Calculated properties

## monoclinic (P21/c) Hf0.5Zr0.5O2 with La on 6.25% of the cation sites and Ta on 6.25% of the cation sites, clamped to the polar phase's (001) plane at 0% biaxial strain, in its own lowest orientation, one quasi-random Hf14Zr14La2Ta2O64 cell
r2SCAN+rVV10 results
mean Bader charge of La: 2.14 e
mean Bader charge of Hf: 2.72 e
mean Bader charge of Zr: 2.68 e
mean Bader charge of Ta: 3.03 e
mean Bader charge of O: -1.34 e

## non-polar orthorhombic (Pbcn) HfO2 with La on 3.12% of the cation sites and Nb on 3.12% of the cation sites, stress-free, one quasi-random Hf30LaNbO64 cell
r2SCAN+rVV10 results
mean Bader charge of La: 2.17 e
mean Bader charge of Hf: 2.74 e
mean Bader charge of Nb: 2.90 e
mean Bader charge of O: -1.36 e

## tetragonal (P42/nmc) HfO2 with La on 6.25% of the cation sites and Nb on 6.25% of the cation sites, clamped to the polar phase's (001) plane at 0% biaxial strain, in its own lowest orientation, one quasi-random Hf28La2Nb2O64 cell
r2SCAN+rVV10 results
remark: the tetragonal cell is distorted, and is tetragonal only on average
mean Bader charge of La: 2.16 e
mean Bader charge of Hf: 2.74 e
mean Bader charge of Nb: 2.85 e
mean Bader charge of O: -1.35 e

## tetragonal (P42/nmc) ZrO2 with La on 6.25% of the cation sites, Ce on 3.12% of the cation sites and compensating vacancies on 1.56% of the O sites, stress-free, one quasi-random Zr29La2CeO63 cell
r2SCAN+rVV10 results
mean Bader charge of La: 2.15 e
mean Bader charge of Zr: 2.69 e
mean Bader charge of Ce: 2.42 e
mean Bader charge of O: -1.34 e

## polar orthorhombic (Pca21) ZrO2 with La on 6.25% of the cation sites and compensating vacancies on 1.56% of the O sites, (111) film at +2% biaxial strain, one quasi-random Zr30La2O63 cell
r2SCAN+rVV10 results
mean Bader charge of La: 2.15 e
mean Bader charge of Zr: 2.68 e
mean Bader charge of O: -1.35 e

## m-phase ZrO2 (P21/c) containing lanthanum at 6.25% and tantalum at 6.25% of all cations, on a (001) polar-phase template at +2% epitaxial strain, in its own energetically favored orientation, one Zr28La2Ta2O64 quasirandom configuration
r2SCAN+rVV10 results
mean Bader charge of La: 2.15 e
mean Bader charge of Zr: 2.68 e
mean Bader charge of Ta: 3.03 e
mean Bader charge of O: -1.34 e

## polar orthorhombic (Pca21) HfO2 with La on 6.25% of the cation sites and compensating vacancies on 1.56% of the O sites, (001) film at +3% biaxial strain, one quasi-random Hf30La2O63 cell
r2SCAN+rVV10 results
mean Bader charge of La: 2.15 e
mean Bader charge of Hf: 2.73 e
mean Bader charge of O: -1.37 e

## La-doped m-ZrO2 (P21/c, 12.5% cation substitution, 3.12% of O sites vacant for charge compensation, dopants filling successive cation planes normal to the polar-phase c axis), unstrained Zr28La4O62 supercell
r2SCAN+rVV10 results
mean Bader charge of La: 2.15 e
mean Bader charge of Zr: 2.67 e
mean Bader charge of O: -1.34 e

## La-doped monoclinic Hf0.5Zr0.5O2 (P21/c) with 6.25% of cation sites doped, charge-compensating O vacancies on 1.56% of O sites and uncompensated O vacancies on a further 1.56%, no applied stress, one SQS realization with cell contents Hf15Zr15La2O62
r2SCAN+rVV10 results
mean Bader charge of La: 2.04 e
mean Bader charge of Hf: 2.69 e
mean Bader charge of Zr: 2.64 e
mean Bader charge of O: -1.35 e

## tetragonal (P42/nmc) ZrO2 with La on 3.12% of the cation sites, Gd on 3.12% of the cation sites and compensating vacancies on 1.56% of the O sites, stress-free, one quasi-random Zr30LaGdO63 cell
r2SCAN+rVV10 results
mean Bader charge of La: 2.14 e
mean Bader charge of Zr: 2.69 e
mean Bader charge of Gd: 2.23 e
mean Bader charge of O: -1.35 e

## antipolar orthorhombic (Pbca) HfO2 with La on 12.5% of the cation sites, Ge on 6.25% of the cation sites and compensating vacancies on 3.12% of the O sites, stress-free, one quasi-random Hf26La4Ge2O62 cell
r2SCAN+rVV10 results
mean Bader charge of La: 2.15 e
mean Bader charge of Hf: 2.72 e
mean Bader charge of Ge: 2.50 e
mean Bader charge of O: -1.36 e

## La-substituted m-phase Hf0.5Zr0.5O2 (P21/c) with a La cation fraction of 6.25% and a compensating O-vacancy fraction of 1.56%, on a (001) polar-phase template at -1% epitaxial strain, in its own energetically favored orientation, one Hf15Zr15La2O63 quasirandom configuration
r2SCAN+rVV10 results
mean Bader charge of La: 2.13 e
mean Bader charge of Hf: 2.71 e
mean Bader charge of Zr: 2.67 e
mean Bader charge of O: -1.35 e